Simulation summary

At the r2SCAN level, interstitial oxygen in amorphous indium gallium zinc oxide (In:Ga:Zn = 1:2:1) (at a site where it rests at charge 0 as a peroxide ion, with O bonded to In at 2.14 Å, In at 2.20 Å, and O bonded to Zn at 2.01 Å, Zn at 2.21 Å, In at 2.25 Å, Fermi level at the conduction band minimum, against ½O2) (remark: a learned potential made the glass; not checked against measurements, and a related check on crystals missed; a single hole may be bound too weakly; one site in one model) shows a defect formation energy E^f[X^q] for q = -1 of 0.17 eV.
According to HISS, V_As near the interface of Al2O3 with cation-terminated In0.5Ga0.5As(001) (7.9 Å into the In0.5Ga0.5As from interface 2, the lower cation-terminated (001) face of In0.5Ga0.5As against Al2O3, at a site bonded to 2 Ga + 2 In, Fermi level at the VBM of In0.5Ga0.5As, against grey As) (remark: one site in one model; the defect moves or rebonds away from this site; not converged with the cell's size; not checked against measurements) has an E^f (q = -3) of 6.85 eV.
At the RPBE//rev-vdW-DF2 level, tmm adsorbed on Cu(111) (tmm: trimethylenemethane) (remark: the same calculation in rev-vdW-DF2 missed its lab check) shows a ΔE_form (ref. CH4(g) and H2(g)) of 5.54 eV.
At the RPBE//rev-vdW-DF2 level, star-C4 adsorbed on Mo(321) (star-C4: three bare carbon atoms around a fourth) (remark: the same calculation in rev-vdW-DF2 missed its lab check) shows a ΔE_form (ref. CH4(g) and H2(g)) of 6.74 eV.
At the RPBE//rev-vdW-DF2 level, IrH(PF3)/Ir(111) (remark: the same calculation in rev-vdW-DF2 missed its lab check; some starts fell apart, so it may be short-lived) shows an E_f (vs. Ir(s), HF(g), PH3(g), H2(g)) of -1.40 eV.
According to r2SCAN, Cl_O in a-InGaZnO4 (O site originally coordinated by Ga (1.92 Å) and three Zn (1.94, 1.99, 2.06 Å), EF at the CBM, referenced to ½Cl2 and ½O2) (remark: a learned potential made the glass; not checked against measurements; one site in one model; in a larger cell the conduction band may take its electrons) has a defect formation energy E^f[X^q] for q = -1 of 4.04 eV.
According to optB88-vdW//rev-vdW-DF2, WHCl4/W(110) (remark: the same calculation in rev-vdW-DF2 missed its lab check; some starts fell apart, so it may be short-lived) has a formation energy relative to W(s), HCl(g) and H2(g) of -5.88 eV.
According to r2SCAN, O at an interstitial site in amorphous In-Ga oxide (In:Ga = 1:2 at. ratio) (at a site where it rests at charge 0 as a peroxide ion, with O bonded to Ga at 1.82 Å, and O bonded to Ga at 1.81 Å, Ga at 2.22 Å, Fermi level at the conduction band minimum, against ½O2) (remark: a learned potential made the glass; not checked against measurements, and a related check on crystals missed; one site in one model) has a defect formation energy E^f[X^q] for q = 0 of 1.05 eV.
At the RPBE//rev-vdW-DF2 level, CHCHC/Ru(0001) (remark: the same calculation in rev-vdW-DF2 missed its lab check) shows a ΔE_form (ref. CH4(g) and H2(g)) of 3.69 eV.
According to r²SCAN+rVV10//rev-vdW-DF2, CH2CC adsorbed on CsCl-type RuSi(110) with Ru/Si termination (remark: the same calculation in rev-vdW-DF2 missed its lab check) has a ΔE_form (ref. CH4(g) and H2(g)) of 4.75 eV.
At the r2SCAN level, N on O's site in amorphous In-Ga-Zn oxide (In:Ga:Zn = 4:2:3) (at an O site originally bonded to In at 2.05 Å, In at 2.10 Å, In at 2.11 Å, Fermi level at the conduction band minimum, against ½N2 and ½O2) (remark: a learned potential made the glass; not checked against measurements, and a related check on crystals missed; one site in one model) shows a defect formation energy E^f[X^q] for q = +1 of 5.41 eV and a defect formation energy E^f[X^q] for q = -1 of 4.52 eV.
According to r²SCAN+rVV10//rev-vdW-DF2, RhCl2 adsorbed on CO-precovered Rh(211) with 5.6 CO per nm² (slab area 1.07 × 10⁻¹⁴ cm² per cell) (remark: the same calculation in rev-vdW-DF2 missed its lab check on clean surfaces; the slab's lower magnetic state isn't used) has a formation energy relative to Rh(s), HCl(g) and H2(g) of -2.25 eV and a shift in adsorption energy vs. the clean surface (positive if weaker) of 0.55 eV.
According to RPBE//rev-vdW-DF2, Mo(PF3)4 adsorbed on Si-terminated Mo3Si(110) (remark: the same calculation in rev-vdW-DF2 missed its lab check) has an E_f (vs. Mo(s), HF(g), PH3(g), H2(g)) of -5.28 eV.
At the HISS level, N on O's site in amorphous In-Ga oxide (In:Ga = 1:1) (at an O site originally bonded to Ga at 2.02 Å, In at 2.09 Å, In at 2.17 Å, In at 2.33 Å, Fermi level at the conduction band minimum, against ½N2 and ½O2) (remark: a learned potential made the glass; not checked against measurements, and a related check on crystals missed; one site in one model) shows a defect formation energy E^f[X^q] for q = +1 of 6.65 eV and a defect formation energy E^f[X^q] for q = -1 of 2.82 eV.
According to r²SCAN+rVV10//rev-vdW-DF2, Al(N(CH3)2)Br(ads) on Al3Ta(110) (Al-terminated) (remark: the same calculation in rev-vdW-DF2 missed its lab check) has a formation energy referenced to solid Al and gas-phase HBr, CH4, NH3 and H2 of -1.12 eV.
According to r²SCAN+rVV10//rev-vdW-DF2, the Al(CH3CH(CH2)CH3)2Cp adsorbate on the (110) face of RhAl terminated by aluminum and rhodium (remark: the same calculation in rev-vdW-DF2 missed its lab check; some starts fell apart, so it may be short-lived) has a formation energy referenced to the free CpAl(CH3CH(CH2)CH3)2 molecule of -2.95 eV and a formation energy relative to Al(s), CH4(g) and H2(g) of 9.32 eV.
According to HSE06 (relaxed in HSE06), F at an interstitial site in amorphous Ga-Zn oxide (Ga:Zn = 1:5 at. ratio) (site where it relaxes to a fluoride ion in charge state -1, F coordinated to two Zn atoms at 1.98 and 2.05 Å, EF at the CBM, relative to ½F2) (remark: a learned potential made the glass; not checked against measurements; one site in one model) has a defect formation energy E^f[X^q] for q = -1 of -3.62 eV.
At the HSE06 (relaxed in HSE06) level, interstitial oxygen in amorphous indium gallium zinc oxide (In:Ga:Zn = 5:1:3) (at a site where it rests at charge 0 as a peroxide ion, with O bonded to Zn at 2.02 Å, Zn at 2.03 Å, In at 2.40 Å, and O bonded to In at 2.13 Å, In at 2.14 Å, Fermi level at the conduction band minimum, against ½O2) (remark: a learned potential made the glass; not checked against measurements, and a related check on crystals missed; one site in one model; includes a lasting rearrangement of the glass) shows a defect formation energy E^f[X^q] for q = -1 of 0.53 eV.
According to HISS, molecular O2 trapped interstitially in an amorphous In/Ga/Zn oxide, In:Ga:Zn = 5:1:6 (located by a void, where at net charge 0 it sits as triplet molecular O2, one end forming a 2.27 Å Zn–O bond and the other O free of metal bonds, electron chemical potential at the CBM, referred to gaseous O2) (remark: a learned potential made the glass; not checked against measurements, and a related check on crystals missed; without dispersion; one site in one model) has a defect formation energy E^f[X^q] for q = 0 of 1.16 eV, a defect formation energy E^f[X^q] for q = -1 of 0.07 eV and a defect formation energy E^f[X^q] for q = -2 of -0.91 eV.
According to optB88-vdW//rev-vdW-DF2, SiH3SiH2SiH2 on Ni/Si-terminated NiSi(111) (remark: the same calculation in rev-vdW-DF2 missed its lab check) has a ΔE_form (ref. SiH4(g) and H2(g)) of -1.00 eV.
At the HSE06 (relaxed in HSE06) level, single hydrogen atom at an oxygen vacancy site in amorphous In-Ga-Zn oxide, cation ratio In:Ga:Zn = 1:1:4 (site mean, EF set to the CBM, μ values = ½E(O2) and ½E(H2)) (remark: a learned potential made the glass; not checked against measurements) shows a defect formation energy E^f[X^q] for q = +1 of 3.18 eV.
At the HISS level, an N vacancy near the SiO2/Si3N4 interface (5.8 Å deep in amorphous Si3N4 measured from interface 1, site bonded to 3 Si atoms, Fermi level at its own VBM, N2 molecules as reservoir) (remark: one site in one model; includes a wider rearrangement of the stack; not checked against measurements) shows an E^f (q = +1) of 0.76 eV, an E^f (q = 0) of 2.99 eV and an E^f (q = -3) of 15.42 eV.
According to rev-vdW-DF2, Ti(NH2)Cl adsorbed on N/Ti-terminated TiN(100) (remark: this method missed its lab check) has an E_f (vs. Ti(s), HCl(g), NH3(g), H2(g)) of -2.88 eV.
According to DD-PBE0, a molecule of N2 occupying an interstice of the amorphous In2O3 network (void-adjacent site where it sits as molecular N2 in charge state 0, neither N bonded to a metal, EF at the CBM, relative to N2 gas) (remark: a learned potential made the glass; not checked against measurements; without dispersion; one site in one model) has a defect formation energy E^f[X^q] for q = 0 of 1.64 eV.